DFT results

rocksalt CdS (Fm-3m, #225), +4.5% biaxial strain in the (001) plane by PBEsol → E_strained − E_unstrained 30.88 meV atom⁻¹, half-trace of the in-plane stress tensor (compression negative) 5.155 GPa
Pb2ZrTiO6 (Pmm2), +0.5% biaxial strain in the (010) plane by PBE → E_strained − E_unstrained 0.212 meV atom⁻¹, half-trace of the in-plane stress tensor (compression negative) 0.668 GPa